First-principles data

Compound, Space group, System, Theory, Remark, Result
(0001)-oriented β-Si3N4 with surface concentrations of 6.0 × 10¹⁴ NH2/cm² and 6.0 × 10¹⁴ NH/cm², -, "surface N atom (bonded to 2 H and Si, and to Hf of the adsorbate; donating an H bond to N; 0.1 Å below the adsorbate-free surface's top heavy atom; one of 3 alike) beside the adsorbed product of the step Hf-N-H* + SiH2Cl2 → Hf-N-SiH2Cl* + HCl (earlier: HfCl4 binds at N-H and loses Cl as HCl, then NH3 replaces the grafted group's Cl with NH2, releasing HCl (three times)), coverage 0.67 per nm²", r2SCAN ΔSCF on r2SCAN+rVV10 geometries, "its lab check passed, but had no case like this; the product may have lower forms", "EB(N 1s) (adsorbate-free surface E_vac = 0, calibrated to one experimental line) 402.39 eV; N 1s relative binding energy (substrate line set to zero) 1.97 eV; ΔBE_initial(N 1s) vs. substrate peak 1.31 eV; final-state relaxation term in BE(N 1s) − BE(substrate N 1s) 0.66 eV"
amorphous Al2SiO5, -, "reaction Si-O + NH3 → Si-NH2 + H-O of one molecule with one Si-O bond, at one 1.66 Å bond picked as typical, with the attacked Si bonded to 4 O, and the leaving O to 1 Si and 2 Al at angles of 106° and 116° to the bond", r2SCAN+rVV10, this method missed its lab check on reaction energies; a learned potential made the glass; other bonds change too; the search is unsure in glasses with a metal; the attacked bond doesn't fully break, "reaction free energy ΔG (T = 25 °C, p = 1 bar for each gas) 1.83 eV; reaction free energy ΔG (T = 400 °C, p = 1 bar for each gas) 2.48 eV; reaction free energy ΔG (T = 900 °C, p = 1 bar for each gas) 3.30 eV"
"Ca-Ta codoped zincblende AlN with 16.7% and 8.33% of the cations replaced, respectively", -, "stress-free, one quasi-random Al36Ca8Ta4N48 cell", HSE06 on r2SCAN+rVV10 geometries, not checked against measurements, E − Ewz 121.0 meV per formula unit
"monoclinic ZrO2 (P21/c) alloyed with Sc and Ta at 3.12% and 3.12% of the metal sites, respectively", -, "stress-free, one quasi-random Zr30ScTaO64 cell", r2SCAN+rVV10, not checked against measurements, relative energy with respect to the ferroelectric Pca2_1 phase -35.2 meV per formula unit
gas-phase reaction e + HCOCl → ClCO + H⁺ + 2e, -, -, ωB97M-V//ωB97X-D3(BJ), not checked against measurements, thermochemical threshold at 0 K 17.32 eV
O2 coadsorbed with EtCp on Ru(0001) (EtCp preadsorbed at 1.9 nm⁻²), -, 1.59 nm² cell, RPBE//rev-vdW-DF2, the same calculation in rev-vdW-DF2 missed its lab check on clean surfaces; an adsorbed state may be short-lived, binding energy to the surface (negative if bound) -1.56 eV
extra H atom at an interstitial site near the amorphous HfO2/amorphous InGa3Zn2O8 interface, -, "3.8 Å into the amorphous HfO2 from interface 2, bonded to 1 O at charge +1, bonded to 3 Hf at charge -1, Fermi level at the VBM of amorphous InGa3Zn2O8, against H2 molecules", r2SCAN, one site in one model; includes a wider rearrangement of the stack; not checked against measurements, formation energy of the defect with charge q = -1 3.29 eV
hydroxylated α-cristobalite SiO2(101) with 4.9 single silanols per nm², -, "reaction O-Hf(C5H5)(NMe2)(OH)* + H2O → O-Hf(C5H5)(OH)2* + HNMe2 (co-reactant's ligand exchange; following O-H* + HfCp(NMe2)3 → O-Hf(C5H5)(NMe2)2* + HNMe2 and then O-Hf(C5H5)(NMe2)2* + H2O → O-Hf(C5H5)(NMe2)(OH)* + HNMe2; the grafted Hf is bonded to one O of the surface), 1.63 nm² cell", RPBE//r2SCAN+rVV10, r2SCAN+rVV10 missed its lab check on barriers, "forward reaction barrier from the adsorbed state 0.59 eV; ETS − E(separated reactants) 0.34 eV; reverse barrier from the adsorbed products 1.06 eV; overall activation energy, largest rise from any state to a later one, with desorption included 0.59 eV"
Si–Si bond scission by OH⁻ in water for the silicon model cluster SiH2(OH)–SiH(SiH3)2, -, "3 further explicit waters, etchant at 1 mol/L, direct path with no adduct", ωB97M-V/C-PCM//B3LYP-D4, this method missed its lab check, ΔG‡ at 25 °C (maximum rise in G from the reactants or any prior minimum) 68.3 kJ/mol; lg(k/s⁻¹) per bond from Eyring theory at 25 °C and c(etchant) = 1 mol/L 0.8
"clean strained Ge(001)-(2×1), ε∥ = −1.5%", -, "reaction BH3(g) → BH2* + H* (dissociative adsorption) at the two atoms of one dimer (bare Ge and bare Ge), 2.48 nm² cell", r2SCAN+rVV10, this method missed its lab check on barriers; other bonds change too, activation energy for the back reaction 0.16 eV
bare Mo(110), -, "MoCl5 adsorbed on a full inhibitor layer of trimethoxy(propyl)silane (bound by Si(nPr)(OMe)3 → SiC5H13O2* + CH2O* + ½ H2; 2.0 per nm²), less one molecule per cell,, 1.54 nm² cell", r2SCAN+rVV10, not checked against measurements, "adsorption energy for molecular (undissociated) adsorption, negative if favourable -7.28 eV"
the gas-phase dissociative ionization e⁻ + ZrCl(NH2) → Zr(NH2)⁺ + Cl + 2 e⁻, -, -, CCSD(T)//ωB97X-D3(BJ), not checked against measurements; a ground state's spin is unsure, thermochemical threshold at 0 K 11.26 eV
amorphous 4:2:3 indium-gallium-zinc oxide, -, "Ga atom (with a share of the trapped electrons; neighbours O at 1.91, 1.95, 1.95 and 2.03 Å; nearest metal Ga at 2.77 Å; 1.9 Å from the defect) at an O vacancy (charge 0; the missing O was bonded to 2 In and 2 Ga; nearest metals Ga at 1.5 Å, Ga at 1.9 Å, In at 2.4 Å, In at 2.5 Å and Zn at 3.5 Å)", r2SCAN, not checked against measurements; a learned potential made the glass; it may ionize in a larger cell; with the core hole its sign may differ, "Ga 1s binding energy shift without final-state effects, relative to the Ga average in the defect-free film 0.35 eV; Ga 1s binding energy shift in the initial-state approximation, relative to the same atom without the defect 0.08 eV"
"hydrogen-terminated silicon (100) (2×1, one hydrogen per dimer atom) compared to amorphous SiO2 with 4.1 OH groups per square nanometer", -, "initial uptake of methoxo(methyl)bis(methylcyclopentadienyl)hafnium with no inhibitor, precursor at 10 Pa", transition-state theory on r2SCAN+rVV10 (no better than guessing on published processes), "this method missed its lab check on sticking probabilities; first steps on ideal surfaces, not a film's selectivity; one patch of a glass that a learned potential made; the reference surface relaxed to a lower form; the slab has a lower form; this approach missed its lab check on selectivity; uptake on H-terminated Si may be too low", log10 uptake rate ratio (H-terminated Si/SiO2) at 150 °C -14.6; log10 uptake rate ratio (H-terminated Si/SiO2) at 250 °C -12.1; log10 uptake rate ratio (H-terminated Si/SiO2) at 350 °C -9.9
aqueous equilibrium [VO(OH)3] + H3PO4 + H2O ⇌ [VO2(H2PO4)(H2O)3], -, "ligand, in any protonation state: phosphate", r2SCAN-D4/SMD//B3LYP-D4 with no outer waters, "not checked against measurements, and ωB97M-V/SMD's mean absolute error on binding constants is 8.1 log units", logarithm of the equilibrium constant (log_10 K) at 25 °C -3.9
amorphous InGaZnO4, -, "In atom (bonded to 5 O; 3.54 Å from the defect) at an O vacancy holding one H (charge -1; as H on metal; the missing O was bonded to 1 In, 1 Ga and 1 Zn; nearest metals Ga at 1.4 Å, In at 1.7 Å, Zn at 2.2 Å, Zn at 3.3 Å and In at 3.5 Å)", LAK on r2SCAN geometries, "such values missed their lab check, which had only other elements; a learned potential made the glass; metals trap two of the electrons, and in HSE06 such forms are almost never as stable as charge +1", ¹¹⁵In NQCC (C_Q) -185 MHz
clean AlN(10-10), -, "surface Al atom (bonded to 3 N, and to C of the adsorbate; 0.1 Å above the adsorbate-free surface's top heavy atom) beside intact adsorbed GaMe3, coverage 1.08 per nm²", PBEsol ΔSCF on r2SCAN+rVV10 geometries, "its lab check passed, but had no case like this; partly dissociated, with a bond stretched by over 18%; its calibration, in a metal, may not carry over; at best metastable, as a reacted form is lower", "EB(Al 2p3/2) (adsorbate-free surface E_vac = 0, calibrated to one experimental line) 77.50 eV"
Au_5 cluster on the clean TaC(100) surface, -, "lowest form found, unreacted with the surface", PBEsol, "the same calculation in r2SCAN+rVV10 missed its lab check; a larger cell may hold a lower, longer shape", "energy gain per atom on clustering of isolated adatoms (positive if clustering is favorable) 0.39 eV; detachment energy of one atom to an isolated adatom 0.69 eV; formation energy per atom with respect to bulk metal 0.52 eV; binding energy per atom relative to free atoms (positive = bound) 3.21 eV; E_frag (3 + 2 atoms, fragments adsorbed) 1.05 eV"
bare Ni(111) substrate, -, "ordered monolayer of the thiol C4H10S (R-SH → RS* + ½ H2, R = butyl), 4.81 molecules per nm², 1 per cell", rev-vdW-DF2, this kind of calculation missed its lab check, "SAM thickness (uncoated surface's top atom to molecules' top atom, H atoms excluded) 6.3 Å"
4H-SiC, P63mc, "O on C's site next to a vacancy of C, 4H polytype, charge -1, spin 1/2, on the hexagonal site of C and the quasi-cubic site of C, about Cs symmetry, nucleus: C with 4 Si at 1.84 to 2.19 Å, 2.19 Å from the atom with the most spin, mean of 2 alike", r2SCAN on HSE06 geometries, -, ∫(ρ↑ − ρ↓) dV over the atom's Voronoi cell 0.066 electrons
a-InZnO (In:Zn = 1:2), -, "Zn atom (neighbours O at 1.96, 1.97, 2.10 and 2.11 Å; H at 1.74 Å; nearest metal Zn at 2.93 Å; 1.74 Å from the defect) at interstitial H (charge 0; as H on metal; nearest metals Zn at 1.7 Å, Zn at 1.8 Å, In at 2.3 Å, In at 2.7 Å and Zn at 3.5 Å)", HSE06 on r2SCAN geometries, a learned potential made the glass; the isotropic part lacks core polarization; this form is never the stable one in HSE06, a_iso(⁶⁷Zn) 3.9 MHz; ⁶⁷Zn hyperfine coupling Axx (smallest-magnitude principal value) -3.5 MHz; principal ⁶⁷Zn hyperfine coupling constant of intermediate magnitude -4.9 MHz; largest-magnitude principal value of the ⁶⁷Zn hyperfine tensor 20.0 MHz
o-phase Hf0.5Zr0.5O2(100) on an amorphous SiO2 layer, -, Hf atom (bonded to 6 O at 2.10 to 2.34 Å and 1 Si at 2.83 Å; 1.9 Å from the defect's centre; 1.3 Å into the orthorhombic Hf0.5Zr0.5O2 from the interface) at an O vacancy (charge -1; spin moment 1 μB; 0.3 Å into the orthorhombic Hf0.5Zr0.5O2 from the interface) in a stack, r2SCAN ΔSCF on HSE06 geometries, atoms' shifts narrowly missed their lab check; one small model of the interface; the alloy is an ordered stand-in; the mean of any spin-split line; the frozen core made Hf's shifts 21% too large in test molecules, core-level Hf 4f binding-energy shift (relative to the mean line inside the orthorhombic Hf0.5Zr0.5O2 without the defect) -1.14 eV
Rh, Fm-3m, O interstitial at the (111) coherent twin boundary, RPBE on r2SCAN geometries, not checked against measurements, minimum segregation energy over the fault sites (E_seg < 0 when bound) 0.007 eV
"single Ru adatom on chlorinated monoclinic HfO2(-111), with 2.3 terminal Cl and 6.9 bridging Cl per nm²", -, including any reaction with the surface, r2SCAN+rVV10, "this method missed its lab check; may include a change of the surface itself; it reacts with the surface, and a lower structure may well be missing", "atomic binding energy to the surface, referenced to the atom in vacuum (positive if bound) 3.59 eV"